DFT results

formula & symmetry & case & functional & remark & result \\
\hline
SiBrI2* → SiBrI* + I* on the Si-terminated Mo3Si(110) surface & - & - & harmonic transition-state theory on optB88-vdW//rev-vdW-DF2 & the same calculation in rev-vdW-DF2 missed its lab check on barriers & log10 of the forward rate constant in s⁻¹ (200 °C) 10.7; log10 of the forward rate constant in s⁻¹ (300 °C) 11.1; log10 of the forward rate constant in s⁻¹ (400 °C) 11.3; log10 of the backward rate constant in s⁻¹ (300 °C, per site at unit coverages) 11.6 \\
reaction BC* → B* + C* on Al/Ni-terminated NiAl(110) & - & - & optB88-vdW//rev-vdW-DF2 & the same calculation in rev-vdW-DF2 missed its lab check; the saddle has no imaginary mode on a rigid slab & activation barrier from the adsorbed reactant 1.27 eV \\
monoclinic HfO2(001)/amorphous SiO2 stack & - & Hf atom (bonded to 6 O at 1.90 to 2.64 Å; 2.5 Å from the defect's centre; 0.8 Å into the monoclinic HfO2 from the interface) at an O vacancy (charge +1; spin moment 1 μB; 2.6 Å into the monoclinic HfO2 from the interface) in a stack & PBEsol ΔSCF on HSE06 geometries & atoms' shifts narrowly missed their lab check; one small model of the interface; the frozen core made Hf's shifts 21% too large in test molecules & initial-state part of the Hf 4f shift (relative to the same atom without the defect) 0.29 eV \\
CF on an initially clean (100) surface of TiN & - & undissociated, 0.86 molecules/nm² & rev-vdW-DF2 & at best metastable, as a reacted form is lower in r2SCAN+rVV10 & shortest bond from adsorbate C to surface Ti 2.19 Å \\
diamond cubic Si & No. 227 & (C_i–As_Si) defect complex, charge +1, C1 symmetry, local vibrational mode: the highest of 2 & RPBE at r²SCAN's lattice & - & harmonic wavenumber (64-site cell, one k-point) 977 cm-1 \\
WCl5 on amorphous HfO2 with 6.7 OH/nm² & - & undissociated, 0.84 molecules/nm² & r²SCAN+rVV10 & not checked against measurements; one small patch, and a learned potential made the glass; a bond of the surface opens & adsorption energy (negative if bound) -3.00 eV \\
gaseous La(vinyl)Cl2 & - & - & PBE0-D3(BJ) & - & La-C distance (centre to ligand) 2.401 Å; La-Cl distance (centre to ligand) 2.595 Å; intrinsic atomic orbital charge on the central La 1.15 e; Bader charge on the central La 2.03 e \\
gaseous SeMe2 & - & name: dimethylselenium & ωB97M-V//ωB97X-D3(BJ) & - & vertical ionization energy 8.28 eV \\
amorphous In-Ga-Zn-O (In:Ga:Zn = 2:1:3) & - & Zn atom (bonded to 5 O; 3.05 Å from the defect) at interstitial H (charge -1; as H on metal; nearest metals Zn at 1.6 Å, Zn at 1.9 Å, Zn at 2.8 Å, Zn at 3.0 Å and In at 3.1 Å) & HSE06 on r²SCAN geometries & such values missed their lab check; a learned potential made the glass; the structure isn't a minimum in HSE06; usually not the lowest form at this charge; the sign means little, as η is near 1 & quadrupole coupling C_Q of ⁶⁷Zn 33.7 MHz \\
a 5-layer stack of WSe2 in AbA BcB CaC BcB CbC stacking & - & sites lettered from the bottom, anions in capitals & r²SCAN+rVV10 & not checked against measurements & valence band maximum relative to the vacuum above (at Γ) -5.047 eV; share of the valence band maximum on layer 1 from the bottom 4 %; share of the valence band maximum on layer 2 from the bottom 24 %; share of the valence band maximum on layer 3 from the bottom 43 %; share of the valence band maximum on layer 4 from the bottom 25 %; share of the valence band maximum on layer 5 from the bottom 4 % \\
elementary step SiBr2* → SiBr* + Br* on the Si termination of C54-TiSi2(111) at 17.6 nm⁻² Si precoverage & - & slab area 1.36 × 10⁻¹⁴ cm² per cell & harmonic transition-state theory on r²SCAN+rVV10//rev-vdW-DF2 & the same calculation in rev-vdW-DF2 missed its lab check on clean surfaces' barriers; the surface itself rearranges; the layer rearranges into a lower form than its reference; the layer has a lower arrangement that the search missed; the barrier may be far too high, as the path may not begin at the reactant's lowest pose; the search may have missed a lower arrangement of the layer & log10 of the forward rate constant in s⁻¹ (200 °C) 8.1; log10 of the forward rate constant in s⁻¹ (300 °C) 8.9; log10 of the forward rate constant in s⁻¹ (400 °C) 9.4; log10 of the backward rate constant in s⁻¹ (300 °C, per site at unit coverages) 5.9 \\
amorphous GaZnO_x (Ga/Zn = 1/1) & - & H on metal at an O vacancy holding one H (charge -1; with two electrons trapped on metals) & LAK on r²SCAN geometries & such values missed their lab check, which had only other elements; a learned potential made the glass; most sites are probably less stable than at charge +1 & size of the quadrupole coupling C_Q of ²H (mean over 6 sites) 0.070 MHz; size of the quadrupole coupling C_Q of ²H (lowest of 6 sites) 0.051 MHz; size of the quadrupole coupling C_Q of ²H (highest of 6 sites) 0.093 MHz; scatter (1σ) of the size of the quadrupole coupling C_Q of ²H (over 6 sites) 0.015 MHz \\
Ti(OiPr)4 adsorbed on a free monolayer of MoS2, with one top S in 16 missing & - & coverage 0.72 per nm², intact & RPBE-D3//r²SCAN+rVV10 & not checked against measurements & adsorption energy (negative if bound) -1.12 eV \\
amorphous In-Ga-Zn-O (In:Ga:Zn = 3:1:1) & - & O atom (bonded to 4 In; 2.78 Å from the defect) at an O vacancy holding two H (charge 0; as two H on metals; the missing O was bonded to 1 In and 3 Zn; nearest metals Zn at 1.9 Å, Zn at 2.1 Å, In at 2.1 Å, Zn at 2.8 Å and Zn at 3.3 Å) & DFT (r2SCAN) & not checked against measurements; a learned potential made the glass; with the core hole its sign may differ & initial-state O 1s binding-energy shift (relative to its element's mean in the defect-free film) 0.00 eV; initial-state O 1s binding-energy shift (relative to the same atom without the defect) -0.17 eV \\
wurtzite GaN & P63mc & F on N's site next to F on N's site, charge 0, atom: F with 3 Ga at 1.92 to 2.35 Å and 1 F at 2.46 Å, part of the defect & PBEsol ΔSCF on r²SCAN geometries & such values missed their lab check, which had only other elements & core-level F 1s binding-energy shift (relative to F on N's site at charge +2) -1.68 eV \\
orthorhombic antipolar Hf0.5Zr0.5O2 (space group No. 61, Pbca) containing magnesium on 6.25% of its cation sites and charge-balancing oxygen vacancies on 3.12% of its O sites & - & fully relaxed Hf15Zr15Mg2O62 supercell, one special quasi-random structure & r²SCAN+rVV10 & not checked against measurements & energy relative to the polar Pca21 phase -11.7 meV per formula unit \\